Calculated properties

AgGa2 [P-3m1]; DFT-r2SCAN; Im ε_inter at ħω = 3 eV: 12; Im ε_inter at ħω = 5 eV: 2.9
Ru2Si2Zr [I4/mmm]; DFT-r2SCAN; Im ε_inter at ħω = 3 eV: 12; Im ε_inter at ħω = 5 eV: 9.6